Simulation summary

At the optB88-vdW level, the (1 0 0) surface of Ga1 In4 P5 [Imm2] (8.2 Å slab) shows an electron affinity of 3.96 eV. At the DFT (PBEsol) level, Cd2 Mg1 S4 Zn1 [Cm] shows a theoretical band gap of 1.62 eV.